First-principles data

| compound | space group | functional | remark | mixing enthalpy with respect to P4/mmm LaScGa2 and P4/mmm LaHfGa2 [meV/atom] |
|---|---|---|---|---|
| La3HfSc2Ga6 | Cmmm, no. 65 | vdW-DF2 | doubtful: the cell and its end members may not have kept one structure | -1.837 |